DFT results

tetragonal Sn5As4S (I4/mmm) by DFT-r2SCAN => mean Bader basin volume V_Bader of Sn 21.9 Å^3, mean Bader basin volume V_Bader of As 25.9 Å^3, mean Bader basin volume V_Bader of S 25.6 Å^3
LaSc2Fe9 (R-3m) by DFT-r2SCAN => mean Bader basin volume V_Bader of La 19.9 Å^3, mean Bader basin volume V_Bader of Sc 11.3 Å^3, mean Bader basin volume V_Bader of Fe 15.3 Å^3
monoclinic TiTaS3 (P2_1/m) by DFT-r2SCAN => mean Bader basin volume V_Bader of Ti 9.5 Å^3, mean Bader basin volume V_Bader of Ta 12.8 Å^3, mean Bader basin volume V_Bader of S 22.1 Å^3
monoclinic RbCaTaS4 (P2_1/m) by r2SCAN+rVV10 => mean Bader basin volume V_Bader of Rb 28.5 Å^3, mean Bader basin volume V_Bader of Ca 14.1 Å^3, mean Bader basin volume V_Bader of Ta 14.1 Å^3, mean Bader basin volume V_Bader of S 34.7 Å^3
monoclinic VCo2Ni8 (C2/m) by DFT-r2SCAN => mean Bader basin volume V_Bader of V 9.0 Å^3, mean Bader basin volume V_Bader of Co 10.4 Å^3, mean Bader basin volume V_Bader of Ni 11.0 Å^3
monoclinic Sr2YUO6 (P2_1/c) by r2SCAN+U => mean Bader basin volume V_Bader of Sr 17.0 Å^3, mean Bader basin volume V_Bader of Y 12.3 Å^3, mean Bader basin volume V_Bader of U 15.2 Å^3, mean Bader basin volume V_Bader of O 15.3 Å^3
orthorhombic Cs3LiP2O7 (C222_1) by DFT-r2SCAN => mean Bader basin volume V_Bader of Cs 34.0 Å^3, mean Bader basin volume V_Bader of Li 3.3 Å^3, mean Bader basin volume V_Bader of P 2.9 Å^3, mean Bader basin volume V_Bader of O 17.5 Å^3
MnPdPtAl (F-43m) by DFT-r2SCAN => mean Bader basin volume V_Bader of Mn 10.2 Å^3, mean Bader basin volume V_Bader of Pd 18.5 Å^3, mean Bader basin volume V_Bader of Pt 23.4 Å^3, mean Bader basin volume V_Bader of Al 6.2 Å^3
LiH2AsO4 (Pna21) by DFT-r2SCAN => mean Bader basin volume V_Bader of Li 3.1 Å^3, mean Bader basin volume V_Bader of H 1.4 Å^3, mean Bader basin volume V_Bader of As 8.0 Å^3, mean Bader basin volume V_Bader of O 18.5 Å^3
Li2Sn2S3 (C2/m) by DFT-r2SCAN => mean Bader basin volume V_Bader of Li 3.6 Å^3, mean Bader basin volume V_Bader of Sn 25.7 Å^3, mean Bader basin volume V_Bader of S 31.7 Å^3
monoclinic SnO2Se2Cl8 (C2/c) by r2SCAN+rVV10 => mean Bader basin volume V_Bader of Sn 11.8 Å^3, mean Bader basin volume V_Bader of O 16.4 Å^3, mean Bader basin volume V_Bader of Se 15.8 Å^3, mean Bader basin volume V_Bader of Cl 31.2 Å^3
hexagonal MoRhP (P-62m) by DFT-r2SCAN => mean Bader basin volume V_Bader of Mo 13.7 Å^3, mean Bader basin volume V_Bader of Rh 14.2 Å^3, mean Bader basin volume V_Bader of P 12.9 Å^3
triclinic C2H20CdN6O12S2 (P-1) by r2SCAN+rVV10 => mean Bader basin volume V_Bader of Cd 14.7 Å^3, mean Bader basin volume V_Bader of C 4.0 Å^3, mean Bader basin volume V_Bader of O 16.6 Å^3, mean Bader basin volume V_Bader of N 15.5 Å^3, mean Bader basin volume V_Bader of H 2.3 Å^3, mean Bader basin volume V_Bader of S 3.6 Å^3
cubic Y3Co4Si4 (I-43m) by DFT-r2SCAN => mean Bader basin volume V_Bader of Y 15.3 Å^3, mean Bader basin volume V_Bader of Co 14.5 Å^3, mean Bader basin volume V_Bader of Si 18.4 Å^3
rhombohedral InAsF6 (R-3) by DFT-r2SCAN => mean Bader basin volume V_Bader of In 28.1 Å^3, mean Bader basin volume V_Bader of As 5.0 Å^3, mean Bader basin volume V_Bader of F 14.6 Å^3
Sr3SnSe4 (P4/mmm) by r2SCAN+rVV10 => mean Bader basin volume V_Bader of Sr 19.3 Å^3, mean Bader basin volume V_Bader of Sn 25.4 Å^3, mean Bader basin volume V_Bader of Se 38.4 Å^3